Simulation summary

According to PBE, the (11-20) surface of WC-type NbN (10.4 Å thick layer) has a DOS within ~0.2 eV of E$_F$ of 0.466 states/eV per atom.
As measured, InSe (Fm-3m) has a bulk modulus of 51.2 GPa (rock-salt, high-pressure phase, equation of state extrapolated to zero pressure, powder XRD). At the PET-MAD-S 1.6 (machine-learned potential) level, NaCl-type InSe shows a K$_0$ of 52 GPa.